DFT results

When a Si atom (in Cl3Si; bonded to 3 Cl, and to O of the surface) of reacted SiHCl3 (split into Cl3HOSi (with OH from the slab, with no bond to the surface) and H (on Si)) on Si0.5Ge0.5(100), with OH on each dimer's Si and H on its Ge, on alternate sides of the row (coverage 0.82 per nm²) is calculated with r2SCAN+rVV10 (remark: one random arrangement of the alloy; other products may be lower), the smallest bonded Si–Cl distance is 2.03 Å, the maximum Si–Cl bond length is 2.04 Å, the adsorbate–substrate bond distance d(Si–O) is 1.60 Å and the vertical distance above the highest heavy atom of the adsorbate-free surface is 1.8 Å.